Q: What does HSE06@PBE give for the (110) surface of chalcopyrite InGaP2 (I-42d) (6.0 Å film)?
A: The calculated electronic band gap is 1.18 eV.
Experiment gives bulk Ga0.5In0.5P (alloy, F-43m) a band gap of 1.92 eV (298 K, totally disordered alloy, near 1:1 Ga:In).